DFT results

As2 Fe1 Nb6 [No. 189], (10-10) slab, 18.3 Å thin film; r2SCAN-L (remark: doubtful: it includes the strain energy of another functional's geometry); surface energy 1.62 J/m2
Ag1 C1 N1 O1 [No. 148]; DFT-HSE06 (remark: doubtful: two programs disagree under PBEsol); lattice constant a 16.11 Å; vs measured: a = 15.427, c = 5.726 Å (trigonal, single crystal, X-ray diffraction)
Nb4 Ni1 Ru5 [No. 12]; PET-OMat-S (machine-learned potential); bulk modulus 228 GPa
C3 Ge2 Si2 Sn1 [No. 1]; DFT-r2SCAN; mean distance from C to its 4 nearest neighbours 2.046 Å